Computed values

crystal; space group; case; functional; result
Zn₈S₃SeTe₄; P3m1; -; DFT-HSE06; calculated smallest direct gap 1.288 eV
InMn₄Nb; F4̄3m; -; LDA+SOC; calculated band gap 0.00 eV
TaTiSb; P4/nmm; on the lattice of HfTiSb; HSE12s; calculated band gap 0.00 eV
Cd₂Pd; P3̄m1; -; vdW-DF3-opt2; formation energy -0.17 eV/atom
HfSeTe; F4̄3m; -; DFT-PBEsol; bulk modulus 36 GPa
Nb3Mo3RuCu; Pmm2; -; DFT-PBEsol; bulk modulus 235 GPa
Ag₃Au; P6̄m2; -; PET-OMat-S (machine-learned potential); volume 17.9 Å³/atom
AlMo₂W; Ama2; -; DFT-r2SCAN; volume 15.2 Å³/atom